MACE-MPA-0 (machine-learned potential) gives ordered ScGa₀.₅Al₁.₅ in Pmm2, orthorhombic a B0 of 78 GPa.

PBEsol predicts that Cu1 Lu1 Se2 in P3m1, trigonal (remark: without LO-TO splitting) has a highest phonon wavenumber at q = 0 (without LO–TO splitting) of 228 cm-1.